DFT results

1. Al(C2H5)Cl adsorbed on Al/Ir-terminated IrAl(110): rev-vdW-DF2 Al–Cl bond length in the adsorbate 2.29 Å